Formula  Symmetry  Case  Method  Remark  Result
Mg5ZnO6  P-4m2  P substituting for O (site 1 of 3), 1 in 12  PBEsol+SOC  -  total spin magnetic moment of the cell 0.999 μB; maximum spin magnetic moment on a single atom 0.318 μB; maximum absolute site-resolved orbital moment m_orb 0.001 μB
AgAsO3  R-3  -  HSE06  doubtful: it includes the strain energy of another functional's geometry  formation energy from the elements -0.94 eV/atom
MgAlGaHfO6  R3  -  PBEsol  -  cell volume per atom 10.1 Å^3/atom
M-YTaO4  C2/c  Fe substituting for Ta, 1 in 4  r²SCAN  -  lattice constant a 6.876 Å; lattice constant b 10.93 Å; unit-cell parameter c 4.994 Å; average of the 4 shortest interatomic distances from the doping site 1.777 Å; change in cell volume per atom -1.864 %
In3GaSbAs3  Pm  -  PET-MAD-S 1.6 (machine-learned potential)  -  formation energy from the elements -0.23 eV/atom
Zr4ZnGa  I422  neutral Ga_{Zr}, 24 atoms/cell  r²SCAN  -  average DOS within approximately ±0.4 eV of the Fermi level 0.919 states/eV per atom
TiCoAl  Cmcm  (001) surface, 10.0 Å film  LDA  -  calculated bandgap energy 0.00 eV
TiCr2AlC2  P63/mmc  Si substituting for C, 1 in 16  r²SCAN  -  average DOS within approximately ±0.4 eV of the Fermi level 0.452 states/eV per atom; spin polarisation of the electronic states near the Fermi level 32.85 %; total spin magnetic moment of the cell 29.57 μB; maximum spin magnetic moment on a single atom 2.016 μB
HfZrC2  P3m1  -  r²SCAN  -  lattice constant a 3.307 Å; unit-cell parameter c 16.20 Å
Mg3Hf3Zr  P63/m  -  r²SCAN  -  average DOS within approximately ±0.4 eV of the Fermi level 0.793 states/eV per atom
SrAgZn2In  Imm2  (100) surface plane, thickness t = 6.5 Å  HSE06  -  average DOS within approximately ±0.2 eV of the Fermi level 0.422 states/eV per atom
La4CoSb2  Cmmm  -  HISS+SOC  -  calculated bandgap energy 0.00 eV
Co2AgCu  I4/mmm  (100) surface plane, thickness t = 8.9 Å  vdW-DF  -  maximum spin magnetic moment on a single atom 1.864 μB
La2YSbP  Pmc21  -  r²SCAN  -  cell volume per atom 28.8 Å^3/atom
SnSe2  -  P_{Se} in a sheet, 1 of 24 replaced  PET-MAD-S 1.6 (machine-learned potential)  -  substitution energy 1.89 eV
CaAg2S2  P-3m1  (10-11) surface, 9.5 Å film  N12-SX  -  calculated bandgap energy 2.10 eV
Zr4RhGa  I422  -  OFR2  doubtful: it includes the strain energy of another functional's geometry  formation energy from the elements -0.53 eV/atom
AuCuNi3Sn2  Cm  -  N12  -  average DOS within approximately ±0.2 eV of the Fermi level 0.585 states/eV per atom
B3N2As  P3m1  neutral N_{i}, 48-atom cell, chemical potentials of the pure elements  PBEsol  -  formation energy 1.56 eV
VW  Pm-3m  Ti_{V}, 1 of 16 replaced  MGGAC  -  average DOS within approximately ±0.4 eV of the Fermi level 0.936 states/eV per atom
Al6PAs5  P-4m2  neutral V_{As} (site 1 of 3), 48 atoms/cell  LDA  -  maximum spin magnetic moment on a single atom 0.042 μB
AuSn5Sb4  I4/mmm  (100) surface plane, thickness t = 8.5 Å  r²SCAN  -  mean NN distance 2.881 Å; slab thickness between the outermost nuclei 7.439 Å; shortest interatomic distance 2.762 Å
InGaZnO4  R3m  B_{Ga}, 1 of 4 replaced  HSE06  doubtful: it includes the strain energy of another functional's geometry  substitution energy 1.33 eV
SrPd3P  C2/m  -  PBEsol+DMFT  -  long-time d-shell moment in the paramagnet (maximum over sites) 0.034 μB; largest instantaneous d-shell moment m_inst 0.625 μB